Calculated properties

Hf3Zr2S10 (space group C2/m), sheet, 1 layer by MACE-MPA-0+D3(BJ) (machine-learned potential) → cleavage energy 0.41 J/m²
ordered Zn0.75Cd0.25O (space group #215) by GGA-PBE → formation energy -1.28 eV per atom